We ran LDA on ordered AlP0.4As0.6 in R3m and found that its hole effective mass (harmonic mean over directions) is 0.281 m₀. We ran EAM (force field) on NiCoFe2 in P4mm and found that its bulk modulus is 141 GPa.